Relaxed structures from a DFT study of an adlayer of CH3C on Al-terminated D023-ZrAl3(110)

They can include metastable forms and reference structures, such as a clean host or a free molecule. Learned potentials proposed many of the starting structures, and made any amorphous part.

A slab (Al66C12H18Zr18), relaxed in rev-vdW-DF2 with the first 48 atoms held:
114
Lattice="12.1265 0 0 -0.2084 12.1247 0 0 0 25" pbc="T T F"
Al 6.063 0 6
Al 0.993 1.01 6
Al 8.05 2.021 6
Al 2.979 3.031 6
Al 10.036 4.042 6
Al 4.966 5.052 6
Al -0.104 6.062 6
Al 6.952 7.073 6
Al 1.882 8.083 6
Al 8.938 9.094 6
Al 3.869 10.104 6
Al 10.925 11.114 6
Al 3.529 0.505 7.417
Zr 10.662 1.439 7.417
Zr 5.437 2.602 7.417
Al 0.444 3.537 7.417
Al 7.502 4.546 7.417
Zr 2.508 5.481 7.417
Zr 9.41 6.644 7.417
Al 4.416 7.579 7.417
Al 11.474 8.588 7.417
Zr 6.481 9.523 7.417
Zr 1.256 10.685 7.417
Al 8.389 11.62 7.417
Al 6.063 0 8.834
Al 0.993 1.01 8.834
Al 8.05 2.021 8.834
Al 2.979 3.031 8.834
Al 10.036 4.042 8.834
Al 4.966 5.052 8.834
Al -0.104 6.062 8.834
Al 6.952 7.073 8.834
Al 1.882 8.083 8.834
Al 8.938 9.094 8.834
Al 3.869 10.104 8.834
Al 10.925 11.114 8.834
Zr 3.451 0.581 10.25
Al 10.584 1.516 10.25
Al 5.515 2.525 10.25
Zr 0.522 3.46 10.25
Zr 7.423 4.623 10.25
Al 2.43 5.558 10.25
Al 9.488 6.567 10.25
Zr 4.495 7.502 10.25
Zr 11.396 8.665 10.25
Al 6.403 9.599 10.25
Al 1.334 10.608 10.25
Zr 8.467 11.543 10.25
Al 10.038 4.043 11.637
Al 12.019 6.071 11.571
Al 1.873 8.086 11.571
Al 3.868 10.102 11.637
Al 1 1.038 11.743
Al 8.061 2.024 11.662
Al 6.925 7.066 11.743
Al 8.941 9.11 11.731
Al 10.908 11.112 11.731
Al 5.852 12.114 11.662
Al 2.977 3.016 11.752
Al 4.981 5.054 11.752
Zr 5.532 2.509 13.118
Zr 2.518 5.471 13.145
Zr 9.377 6.67 13.141
Zr 1.229 10.717 13.141
Al 3.489 0.52 13.16
Zr 10.612 1.515 13.165
Al 0.491 3.537 13.204
Al 7.485 4.585 13.16
Al 4.417 7.531 13.204
Al 11.433 8.628 13.231
Zr 6.405 9.571 13.166
Al 8.383 11.626 13.171
Al -0.09 6.091 14.256
Al 1.853 8.068 14.256
Al 10.036 4.22 14.403
Al 3.69 10.101 14.403
Al 1.132 1.172 14.55
Al 8.081 2.007 14.461
Al 6.792 6.931 14.549
Al 9.018 9.226 14.516
Al 10.795 11.034 14.516
Al 5.868 12.094 14.462
Al 2.968 2.928 14.583
Al 5.068 5.064 14.583
C 9.883 2.403 15.136
C 5.504 10.286 15.136
C 6.231 1.822 15.15
C 8.498 7.507 15.247
C 0.379 11.58 15.248
C 3.277 4.725 15.266
C 5.915 2.134 16.604
C 10.286 2.068 16.567
C 2.816 5.178 16.641
C 5.846 9.888 16.567
H 11.354 2.302 16.746
C 8.911 7.159 16.674
H 5.631 8.816 16.746
C 0.735 11.172 16.673
H 10.171 0.989 16.78
H 4.846 1.945 16.827
H 6.086 3.206 16.826
H 1.734 4.997 16.785
H 2.978 6.264 16.785
H 6.924 10.021 16.779
H 8.76 6.083 16.885
H 9.981 7.375 16.856
H 0.537 10.098 16.855
H 1.808 11.34 16.884
H 6.506 1.552 17.332
H 9.704 2.618 17.328
H 5.287 10.46 17.328
H 8.336 7.716 17.434
H 0.169 11.737 17.435
H 3.342 4.662 17.463

A slab (Al66C16H24Zr18), relaxed in rev-vdW-DF2 with the first 48 atoms held:
124
Lattice="12.1265 0 0 -0.2084 12.1247 0 0 0 25" pbc="T T F"
Al 6.063 0 6
Al 0.993 1.01 6
Al 8.05 2.021 6
Al 2.979 3.031 6
Al 10.036 4.042 6
Al 4.966 5.052 6
Al -0.104 6.062 6
Al 6.952 7.073 6
Al 1.882 8.083 6
Al 8.938 9.094 6
Al 3.869 10.104 6
Al 10.925 11.114 6
Al 3.529 0.505 7.417
Zr 10.662 1.439 7.417
Zr 5.437 2.602 7.417
Al 0.444 3.537 7.417
Al 7.502 4.546 7.417
Zr 2.508 5.481 7.417
Zr 9.41 6.644 7.417
Al 4.416 7.579 7.417
Al 11.474 8.588 7.417
Zr 6.481 9.523 7.417
Zr 1.256 10.685 7.417
Al 8.389 11.62 7.417
Al 6.063 0 8.834
Al 0.993 1.01 8.834
Al 8.05 2.021 8.834
Al 2.979 3.031 8.834
Al 10.036 4.042 8.834
Al 4.966 5.052 8.834
Al -0.104 6.062 8.834
Al 6.952 7.073 8.834
Al 1.882 8.083 8.834
Al 8.938 9.094 8.834
Al 3.869 10.104 8.834
Al 10.925 11.114 8.834
Zr 3.451 0.581 10.25
Al 10.584 1.516 10.25
Al 5.515 2.525 10.25
Zr 0.522 3.46 10.25
Zr 7.423 4.623 10.25
Al 2.43 5.558 10.25
Al 9.488 6.567 10.25
Zr 4.495 7.502 10.25
Zr 11.396 8.665 10.25
Al 6.403 9.599 10.25
Al 1.334 10.608 10.25
Zr 8.467 11.543 10.25
Al 8.071 2.015 11.61
Al 10.042 4.02 11.609
Al -0.097 6.071 11.568
Al 5.846 12.118 11.569
Al 2.962 3.013 11.738
Al 4.981 5.059 11.732
Al 6.946 7.058 11.732
Al 1.859 8.111 11.689
Al 8.956 9.112 11.738
Al 3.84 10.127 11.689
Al 0.982 1.022 11.765
Al 10.913 11.125 11.765
Zr 5.429 2.623 13.135
Al 7.486 4.562 13.15
Zr 2.432 5.535 13.063
Zr 9.389 6.652 13.135
Zr 6.426 9.598 13.064
Al 3.518 0.532 13.156
Al 0.469 3.509 13.167
Al 4.446 7.55 13.222
Al 11.447 8.599 13.157
Al 8.418 11.597 13.167
Zr 1.283 10.659 13.291
Zr 10.665 1.437 13.442
Al 6.015 0.094 14.26
Al 7.929 1.931 14.291
Al 10.125 4.165 14.287
Al 11.928 6.11 14.259
Al 1.22 1.186 14.526
Al 1.858 7.994 14.477
Al 3.957 10.13 14.478
Al 10.754 10.885 14.526
Al 2.871 3.103 14.605
Al 5.061 4.981 14.634
Al 7.026 6.98 14.635
Al 8.865 9.203 14.604
C 1.618 6.114 15.083
C 5.124 6.884 15.086
C 5.832 10.402 15.083
C 9.537 2.547 15.192
C 2.175 9.781 15.198
C 11.822 0.301 15.311
C 4.678 3.201 15.31
C 8.799 7.394 15.309
C 4.569 7.43 16.384
C 1.617 5.564 16.507
H 3.482 7.26 16.471
H 4.717 8.52 16.471
C 6.381 10.412 16.508
H 1.03 4.623 16.567
H 7.312 11.016 16.569
H 4.815 1.557 16.739
C 5.094 2.627 16.652
C 9.479 2.615 16.715
C 9.38 6.993 16.653
H 10.444 7.295 16.741
C 1.922 10.028 16.677
C 11.746 0.377 16.841
H 6.19 2.68 16.804
H 2.636 5.305 16.848
H 9.351 5.897 16.806
H 6.659 9.397 16.847
H 0.868 9.823 16.946
H 2.119 11.081 16.951
H 8.731 3.35 17.067
H 10.745 0.112 17.223
H 11.979 1.386 17.22
H 9.201 1.648 17.172
H 10.443 2.915 17.164
H 1.186 6.252 17.257
H 5.043 6.965 17.267
H 2.548 9.403 17.341
H 5.685 10.829 17.257
H 0.12 11.816 17.326
H 4.625 3.144 17.509
H 8.852 7.451 17.508

A slab (Al66C16H24Zr18), relaxed in rev-vdW-DF2 with the first 48 atoms held:
124
Lattice="12.1265 0 0 -0.2084 12.1247 0 0 0 25" pbc="T T F"
Al 6.063 0 6
Al 0.993 1.01 6
Al 8.05 2.021 6
Al 2.979 3.031 6
Al 10.036 4.042 6
Al 4.966 5.052 6
Al -0.104 6.062 6
Al 6.952 7.073 6
Al 1.882 8.083 6
Al 8.938 9.094 6
Al 3.869 10.104 6
Al 10.925 11.114 6
Al 3.529 0.505 7.417
Zr 10.662 1.439 7.417
Zr 5.437 2.602 7.417
Al 0.444 3.537 7.417
Al 7.502 4.546 7.417
Zr 2.508 5.481 7.417
Zr 9.41 6.644 7.417
Al 4.416 7.579 7.417
Al 11.474 8.588 7.417
Zr 6.481 9.523 7.417
Zr 1.256 10.685 7.417
Al 8.389 11.62 7.417
Al 6.063 0 8.834
Al 0.993 1.01 8.834
Al 8.05 2.021 8.834
Al 2.979 3.031 8.834
Al 10.036 4.042 8.834
Al 4.966 5.052 8.834
Al -0.104 6.062 8.834
Al 6.952 7.073 8.834
Al 1.882 8.083 8.834
Al 8.938 9.094 8.834
Al 3.869 10.104 8.834
Al 10.925 11.114 8.834
Zr 3.451 0.581 10.25
Al 10.584 1.516 10.25
Al 5.515 2.525 10.25
Zr 0.522 3.46 10.25
Zr 7.423 4.623 10.25
Al 2.43 5.558 10.25
Al 9.488 6.567 10.25
Zr 4.495 7.502 10.25
Zr 11.396 8.665 10.25
Al 6.403 9.599 10.25
Al 1.334 10.608 10.25
Zr 8.467 11.543 10.25
Al 8.071 2.016 11.609
Al 10.041 4.02 11.61
Al -0.098 6.071 11.568
Al 5.846 12.118 11.568
Al 2.961 3.013 11.738
Al 4.98 5.059 11.732
Al 6.946 7.058 11.732
Al 1.859 8.11 11.689
Al 8.956 9.112 11.738
Al 3.841 10.126 11.688
Al 0.982 1.022 11.765
Al 10.913 11.125 11.765
Zr 5.428 2.623 13.135
Al 7.486 4.562 13.15
Zr 2.431 5.534 13.063
Zr 9.388 6.652 13.135
Zr 6.426 9.598 13.065
Al 3.517 0.532 13.157
Al 0.468 3.508 13.167
Al 4.446 7.549 13.222
Al 11.447 8.598 13.157
Al 8.418 11.597 13.167
Zr 1.283 10.659 13.288
Zr 10.664 1.437 13.441
Al 6.014 0.094 14.259
Al 7.927 1.93 14.289
Al 10.125 4.165 14.29
Al 11.927 6.111 14.26
Al 1.218 1.184 14.527
Al 1.858 7.993 14.477
Al 3.956 10.129 14.477
Al 10.755 10.885 14.525
Al 2.87 3.102 14.605
Al 5.061 4.981 14.635
Al 7.026 6.978 14.636
Al 8.865 9.203 14.605
C 1.617 6.113 15.083
C 5.123 6.885 15.088
C 5.831 10.403 15.083
C 9.531 2.551 15.193
C 2.174 9.781 15.197
C 11.816 0.305 15.31
C 4.677 3.201 15.309
C 8.799 7.393 15.309
C 4.566 7.432 16.384
C 1.616 5.567 16.509
H 3.479 7.26 16.472
H 4.712 8.523 16.468
C 6.377 10.413 16.509
H 1.026 4.628 16.573
H 7.307 11.017 16.572
H 4.809 1.56 16.743
C 5.091 2.629 16.654
C 9.466 2.614 16.717
C 9.38 6.989 16.653
H 10.444 7.291 16.741
C 1.917 10.035 16.675
C 11.736 0.381 16.84
H 6.187 2.679 16.805
H 2.635 5.304 16.848
H 9.35 5.893 16.804
H 6.655 9.398 16.849
H 0.865 9.827 16.944
H 2.109 11.091 16.943
H 8.718 3.35 17.066
H 10.732 0.124 17.219
H 11.975 1.389 17.22
H 9.183 1.647 17.17
H 10.428 2.91 17.172
H 1.19 6.258 17.258
H 5.042 6.973 17.269
H 2.546 9.417 17.343
H 5.679 10.83 17.257
H 0.103 11.815 17.329
H 4.624 3.149 17.509
H 8.852 7.447 17.508

A slab (Al66C16H24Zr18), relaxed in rev-vdW-DF2 with the first 48 atoms held:
124
Lattice="12.1265 0 0 -0.2084 12.1247 0 0 0 25" pbc="T T F"
Al 6.063 0 6
Al 0.993 1.01 6
Al 8.05 2.021 6
Al 2.979 3.031 6
Al 10.036 4.042 6
Al 4.966 5.052 6
Al -0.104 6.062 6
Al 6.952 7.073 6
Al 1.882 8.083 6
Al 8.938 9.094 6
Al 3.869 10.104 6
Al 10.925 11.114 6
Al 3.529 0.505 7.417
Zr 10.662 1.439 7.417
Zr 5.437 2.602 7.417
Al 0.444 3.537 7.417
Al 7.502 4.546 7.417
Zr 2.508 5.481 7.417
Zr 9.41 6.644 7.417
Al 4.416 7.579 7.417
Al 11.474 8.588 7.417
Zr 6.481 9.523 7.417
Zr 1.256 10.685 7.417
Al 8.389 11.62 7.417
Al 6.063 0 8.834
Al 0.993 1.01 8.834
Al 8.05 2.021 8.834
Al 2.979 3.031 8.834
Al 10.036 4.042 8.834
Al 4.966 5.052 8.834
Al -0.104 6.062 8.834
Al 6.952 7.073 8.834
Al 1.882 8.083 8.834
Al 8.938 9.094 8.834
Al 3.869 10.104 8.834
Al 10.925 11.114 8.834
Zr 3.451 0.581 10.25
Al 10.584 1.516 10.25
Al 5.515 2.525 10.25
Zr 0.522 3.46 10.25
Zr 7.423 4.623 10.25
Al 2.43 5.558 10.25
Al 9.488 6.567 10.25
Zr 4.495 7.502 10.25
Zr 11.396 8.665 10.25
Al 6.403 9.599 10.25
Al 1.334 10.608 10.25
Zr 8.467 11.543 10.25
Al 10.04 4.029 11.571
Al -0.091 6.072 11.599
Al 3.835 10.13 11.645
Al 5.828 12.118 11.639
Al 0.995 1.025 11.743
Al 8.074 2.047 11.652
Al 4.982 5.069 11.743
Al 6.933 7.082 11.736
Al 1.848 8.101 11.668
Al 8.967 9.106 11.741
Al 10.915 11.136 11.678
Al 2.964 3.017 11.755
Zr 2.452 5.555 13.072
Zr 9.393 6.629 13.11
Al 11.397 8.59 13.131
Al 8.271 11.79 13.068
Al 3.46 0.557 13.165
Zr 5.439 2.613 13.153
Al 0.481 3.526 13.16
Al 7.429 4.63 13.186
Al 4.467 7.578 13.19
Zr 6.453 9.634 13.178
Zr 10.702 1.469 13.373
Zr 1.16 10.693 13.364
Al 10.048 4.14 14.22
Al 11.91 6.07 14.327
Al 3.81 10.114 14.322
Al 10.605 10.887 14.337
Al 7.909 2.177 14.433
Al 1.9 8.008 14.399
Al 5.87 0.151 14.476
Al 1.22 1.228 14.522
Al 2.894 3.092 14.596
Al 5.038 5.169 14.583
Al 6.818 7.022 14.62
Al 8.88 8.897 14.674
C 8.631 10.82 14.832
C 1.605 6.177 15.088
C 5.539 10.457 15.139
C 11.985 0.049 15.152
C 9.677 2.442 15.19
C 2.082 9.77 15.205
C 4.668 3.395 15.307
C 8.637 7.136 15.356
C 8.378 11.477 16.185
H 9.139 0.298 16.265
H 7.312 11.72 16.346
C 1.885 5.849 16.545
C 5.657 9.846 16.531
H 5.122 8.877 16.596
C 10.028 2.687 16.659
C 5.113 2.964 16.695
H 8.693 5.442 16.727
C 9.023 6.497 16.672
C 2.053 9.904 16.718
C 11.719 12.035 16.691
H 11.117 2.804 16.81
H 6.198 3.131 16.85
H 1.637 4.791 16.77
H 2.96 5.965 16.784
H 10.12 6.495 16.827
H 6.704 9.618 16.801
H 4.928 1.885 16.869
H 8.682 10.839 17.032
H 2.303 10.931 17.041
H 11.439 11.019 17.023
H 11.185 0.59 17.126
H 9.55 3.591 17.076
H 1.051 9.68 17.123
H 0.759 0.135 17.187
H 2.758 9.228 17.232
H 9.698 1.865 17.32
H 1.319 6.469 17.263
H 5.25 10.491 17.331
H 4.59 3.509 17.5
H 8.576 7.009 17.543

A slab (Al66C16H24Zr18), relaxed in rev-vdW-DF2 with the first 48 atoms held:
124
Lattice="12.1265 0 0 -0.2084 12.1247 0 0 0 25" pbc="T T F"
Al 6.063 0 6
Al 0.993 1.01 6
Al 8.05 2.021 6
Al 2.979 3.031 6
Al 10.036 4.042 6
Al 4.966 5.052 6
Al -0.104 6.062 6
Al 6.952 7.073 6
Al 1.882 8.083 6
Al 8.938 9.094 6
Al 3.869 10.104 6
Al 10.925 11.114 6
Al 3.529 0.505 7.417
Zr 10.662 1.439 7.417
Zr 5.437 2.602 7.417
Al 0.444 3.537 7.417
Al 7.502 4.546 7.417
Zr 2.508 5.481 7.417
Zr 9.41 6.644 7.417
Al 4.416 7.579 7.417
Al 11.474 8.588 7.417
Zr 6.481 9.523 7.417
Zr 1.256 10.685 7.417
Al 8.389 11.62 7.417
Al 6.063 0 8.834
Al 0.993 1.01 8.834
Al 8.05 2.021 8.834
Al 2.979 3.031 8.834
Al 10.036 4.042 8.834
Al 4.966 5.052 8.834
Al -0.104 6.062 8.834
Al 6.952 7.073 8.834
Al 1.882 8.083 8.834
Al 8.938 9.094 8.834
Al 3.869 10.104 8.834
Al 10.925 11.114 8.834
Zr 3.451 0.581 10.25
Al 10.584 1.516 10.25
Al 5.515 2.525 10.25
Zr 0.522 3.46 10.25
Zr 7.423 4.623 10.25
Al 2.43 5.558 10.25
Al 9.488 6.567 10.25
Zr 4.495 7.502 10.25
Zr 11.396 8.665 10.25
Al 6.403 9.599 10.25
Al 1.334 10.608 10.25
Zr 8.467 11.543 10.25
Al 8.06 2.021 11.638
Al 11.998 6.082 11.593
Al 1.862 8.107 11.593
Al 5.854 12.114 11.639
Al 2.965 3.007 11.741
Al 10.03 4.045 11.67
Al 4.99 5.067 11.741
Al 3.865 10.109 11.671
Al 1.007 0.997 11.753
Al 6.966 7.059 11.753
Al 8.961 9.087 11.758
Al 10.932 11.092 11.759
Al 3.474 0.537 13.136
Zr 5.501 2.539 13.075
Al 0.495 3.518 13.148
Al 7.467 4.601 13.136
Zr 2.523 5.466 13.113
Al 4.437 7.526 13.148
Al 8.388 11.621 13.112
Zr 10.627 1.475 13.223
Al 11.404 8.657 13.157
Zr 6.445 9.557 13.224
Zr 9.412 6.653 13.482
Zr 1.247 10.683 13.482
Al 0.028 6.055 14.262
Al 1.89 7.95 14.263
Al 5.996 0.054 14.383
Al 7.994 2.087 14.382
Al 9.956 4.044 14.381
Al 3.864 10.183 14.382
Al 1.144 1.26 14.523
Al 6.705 6.918 14.526
Al 8.999 9.302 14.516
Al 10.719 11.051 14.518
Al 2.99 2.952 14.596
Al 5.043 5.044 14.597
C 6.158 1.893 15.116
C 9.768 2.269 15.16
C 10.488 5.724 15.231
C 2.193 9.621 15.231
C 5.636 10.401 15.16
C 3.26 4.741 15.29
C 8.25 7.735 15.336
C 0.147 11.827 15.337
C 9.993 2.021 16.637
C 5.918 2.132 16.596
C 5.886 10.181 16.638
C 2.778 5.21 16.651
C 10.66 5.636 16.745
C 2.282 9.451 16.746
H 1.696 5.022 16.79
H 2.936 6.296 16.79
H 9.837 0.956 16.892
H 4.861 1.934 16.863
H 11.029 2.27 16.934
H 6.106 3.192 16.862
C 8.301 7.671 16.864
H 5.66 9.14 16.935
H 6.947 10.36 16.895
C 0.217 11.781 16.864
H 11.422 4.895 17.048
H 3.032 8.699 17.049
H 10.976 6.602 17.179
H 8.087 6.655 17.236
H 1.319 9.124 17.178
H 1.231 12.011 17.233
H 11.88 0.388 17.335
H 6.542 1.516 17.266
H 9.325 2.609 17.291
H 9.727 5.346 17.258
H 9.286 7.966 17.262
H 7.563 8.333 17.335
H 2.56 10.388 17.258
H -0.063 10.794 17.266
H 5.283 10.836 17.291
H 3.298 4.705 17.485

A slab (Al66C20H30Zr18), relaxed in rev-vdW-DF2 with the first 48 atoms held:
134
Lattice="12.1265 0 0 -0.2084 12.1247 0 0 0 25" pbc="T T F"
Al 6.063 0 6
Al 0.993 1.01 6
Al 8.05 2.021 6
Al 2.979 3.031 6
Al 10.036 4.042 6
Al 4.966 5.052 6
Al -0.104 6.062 6
Al 6.952 7.073 6
Al 1.882 8.083 6
Al 8.938 9.094 6
Al 3.869 10.104 6
Al 10.925 11.114 6
Al 3.529 0.505 7.417
Zr 10.662 1.439 7.417
Zr 5.437 2.602 7.417
Al 0.444 3.537 7.417
Al 7.502 4.546 7.417
Zr 2.508 5.481 7.417
Zr 9.41 6.644 7.417
Al 4.416 7.579 7.417
Al 11.474 8.588 7.417
Zr 6.481 9.523 7.417
Zr 1.256 10.685 7.417
Al 8.389 11.62 7.417
Al 6.063 0 8.834
Al 0.993 1.01 8.834
Al 8.05 2.021 8.834
Al 2.979 3.031 8.834
Al 10.036 4.042 8.834
Al 4.966 5.052 8.834
Al -0.104 6.062 8.834
Al 6.952 7.073 8.834
Al 1.882 8.083 8.834
Al 8.938 9.094 8.834
Al 3.869 10.104 8.834
Al 10.925 11.114 8.834
Zr 3.451 0.581 10.25
Al 10.584 1.516 10.25
Al 5.515 2.525 10.25
Zr 0.522 3.46 10.25
Zr 7.423 4.623 10.25
Al 2.43 5.558 10.25
Al 9.488 6.567 10.25
Zr 4.495 7.502 10.25
Zr 11.396 8.665 10.25
Al 6.403 9.599 10.25
Al 1.334 10.608 10.25
Zr 8.467 11.543 10.25
Al 8.019 1.999 11.641
Al 10.053 4.024 11.584
Al -0.09 6.024 11.557
Al 1.901 8.093 11.611
Al 0.999 1.002 11.733
Al 2.983 3.01 11.718
Al 4.951 5.084 11.68
Al 3.909 10.047 11.677
Al 10.891 11.089 11.722
Al 5.888 12.108 11.68
Al 6.95 7.138 11.763
Al 8.826 9.126 11.851
Zr 9.511 6.585 13.043
Zr 1.34 10.639 13.009
Al 3.593 0.471 13.114
Zr 10.64 1.378 13.101
Al 7.508 4.532 13.137
Al 11.581 8.637 13.104
Zr 5.462 2.637 13.224
Al 0.565 3.346 13.179
Zr 2.527 5.398 13.211
Al 4.458 7.614 13.22
Al 8.305 11.483 13.185
Al 10.165 4.002 14.248
Al -0.02 6.129 14.214
Al 1.985 7.987 14.348
Al 8.25 1.912 14.396
Al 5.166 5.268 14.363
Al 6.108 0.096 14.463
Al 2.879 2.708 14.51
Zr 6.479 9.316 14.537
Al 3.7 10.214 14.459
Al 11.006 11.039 14.507
Al 1.048 0.898 14.607
C 10.834 7.587 14.665
Al 9.396 9.08 14.68
C 8.613 5.187 14.759
C -0.06 4.294 14.875
C 5.681 7.097 14.879
C 3.632 4.369 15.145
C 1.82 9.834 15.079
C 11.311 0.721 15.246
C 6.469 1.925 15.157
Al 7.63 6.889 15.178
C 5.253 10.732 15.605
C 7.97 8.652 15.993
H 3.951 7.513 16.218
C 5.059 7.521 16.234
C 11.118 7.531 16.191
C 0.308 3.931 16.305
C 8.329 4.814 16.257
H 0.628 2.876 16.421
H 8.149 3.733 16.393
H -0.114 6.932 16.474
H 5.347 8.551 16.541
C 1.552 10.16 16.541
C 10.693 1.001 16.607
C 6.036 2.179 16.594
H 11.292 8.524 16.641
H 9.709 0.5 16.71
H 1.126 4.554 16.687
C 3.615 4.581 16.679
H 7.421 5.282 16.723
H 10.264 7.076 16.721
H 4.985 1.883 16.767
H 10.51 2.079 16.773
H 0.47 10.111 16.776
H 1.852 11.198 16.788
H 6.081 3.249 16.852
H 9.171 5.098 16.913
H 3.005 5.467 16.93
H 11.583 4.076 16.995
H 4.611 4.765 17.119
H 5.387 6.886 17.076
C 4.968 11.015 17.078
H 3.195 3.731 17.242
H 4.212 11.802 17.244
H 6.652 1.643 17.34
H 2.065 9.494 17.258
C 8.16 9.118 17.432
H 11.315 0.65 17.451
H 8.276 10.216 17.499
H 4.603 10.114 17.606
H 5.884 11.335 17.604
H 9.043 8.678 17.932
H 7.286 8.852 18.056

A slab (Al66C20H30Zr18), relaxed in rev-vdW-DF2 with the first 48 atoms held:
134
Lattice="12.1265 0 0 -0.2084 12.1247 0 0 0 25" pbc="T T F"
Al 6.063 0 6
Al 0.993 1.01 6
Al 8.05 2.021 6
Al 2.979 3.031 6
Al 10.036 4.042 6
Al 4.966 5.052 6
Al -0.104 6.062 6
Al 6.952 7.073 6
Al 1.882 8.083 6
Al 8.938 9.094 6
Al 3.869 10.104 6
Al 10.925 11.114 6
Al 3.529 0.505 7.417
Zr 10.662 1.439 7.417
Zr 5.437 2.602 7.417
Al 0.444 3.537 7.417
Al 7.502 4.546 7.417
Zr 2.508 5.481 7.417
Zr 9.41 6.644 7.417
Al 4.416 7.579 7.417
Al 11.474 8.588 7.417
Zr 6.481 9.523 7.417
Zr 1.256 10.685 7.417
Al 8.389 11.62 7.417
Al 6.063 0 8.834
Al 0.993 1.01 8.834
Al 8.05 2.021 8.834
Al 2.979 3.031 8.834
Al 10.036 4.042 8.834
Al 4.966 5.052 8.834
Al -0.104 6.062 8.834
Al 6.952 7.073 8.834
Al 1.882 8.083 8.834
Al 8.938 9.094 8.834
Al 3.869 10.104 8.834
Al 10.925 11.114 8.834
Zr 3.451 0.581 10.25
Al 10.584 1.516 10.25
Al 5.515 2.525 10.25
Zr 0.522 3.46 10.25
Zr 7.423 4.623 10.25
Al 2.43 5.558 10.25
Al 9.488 6.567 10.25
Zr 4.495 7.502 10.25
Zr 11.396 8.665 10.25
Al 6.403 9.599 10.25
Al 1.334 10.608 10.25
Zr 8.467 11.543 10.25
Al 10.049 4.022 11.623
Al -0.089 6.113 11.581
Al 1.881 8.138 11.571
Al 3.852 10.123 11.601
Al 5.807 12.122 11.593
Al 0.988 1.031 11.693
Al 8.073 2.068 11.653
Al 3.008 3.047 11.746
Al 4.996 5.008 11.725
Al 7.006 7.03 11.702
Al 10.9 11.159 11.667
Al 8.941 9.131 11.767
Zr 2.478 5.585 13.034
Zr 6.428 9.488 12.975
Al 0.435 3.527 13.144
Al 7.519 4.584 13.108
Al 4.529 7.413 13.136
Al 3.341 0.662 13.178
Zr 10.652 1.482 13.236
Zr 9.457 6.679 13.18
Al 11.274 8.812 13.151
Zr 1.144 10.856 13.239
Zr 5.499 2.567 13.309
Al 7.968 11.946 13.479
Al 1.502 8.075 14.174
Al 3.639 9.615 14.222
Al 5.348 11.725 14.244
Al 12 5.937 14.259
Al 8.065 2.317 14.429
Al 10.002 4.208 14.351
Al 10.441 11.039 14.388
Al 1.073 1.321 14.483
Al 5.174 5.142 14.523
Al 2.881 3.153 14.625
Al 6.848 7.114 14.59
C 1.377 4.632 14.728
C 3.291 7.634 14.773
C 11.769 7.773 14.837
Al 8.728 9.108 14.752
C 3.392 11.482 14.787
C 6.885 0.837 14.903
C 6.58 9.38 15.048
C -0.088 11.888 15.114
C 9.853 2.472 15.182
C 4.671 3.434 15.33
C 8.664 7.185 15.296
C 1.064 4.561 16.246
C 3.614 7.266 16.226
C 3.172 11.93 16.238
H 2.714 0.686 16.337
C 11.582 8.302 16.253
C 7.175 0.692 16.431
H 4.698 7.212 16.442
H 0.077 9.188 16.448
H 0.405 3.724 16.521
H 3.198 6.283 16.503
H 10.538 8.615 16.465
C 6.352 9.445 16.544
H 8.029 0.011 16.594
C 10.164 2.173 16.638
H 0.587 5.485 16.636
H 8.497 5.47 16.629
C 8.986 6.465 16.594
H 4.319 0.102 16.736
H 10.066 6.278 16.732
C -0.074 11.756 16.66
C 5.081 3.226 16.785
H 1.992 4.453 16.839
H 5.287 9.633 16.784
H 9.933 1.131 16.913
H 7.438 1.636 16.935
H 11.237 2.305 16.86
H 3.189 7.999 16.938
H 2.729 11.13 16.853
H 6.327 0.281 17.003
H 6.149 3.468 16.954
H 11.843 7.553 17.02
H 6.93 10.254 17.019
H 0.689 11.024 16.969
H 4.935 2.185 17.115
H 6.636 8.516 17.07
H 11.097 11.391 17.079
H 0.371 0.563 17.198
H 9.614 2.824 17.343
H 4.51 3.86 17.488
H 8.644 7.014 17.493
